When Ge at the [1-210](10-13) STGB in hcp Ru (tilt axis [1-210], boundary plane (10-13)) (substituting for Ru 2.3 Å from the boundary plane, one solute atom per 0.67 nm²) is calculated with DFT-r2SCAN (remark: this method missed its lab check), the energy of the segregated solute minus that of the solute on a substitutional site in bulk Ru is -0.20 eV.